Calculated properties

| Crystal | Space group | System | Method | Remark | Maximum zone-center phonon frequency (no LO-TO splitting) [1/cm] |
|---|---|---|---|---|---|
| P4SO6 | P21/c | pressure: 1 GPa | rVV10 | without LO-TO splitting | 897 |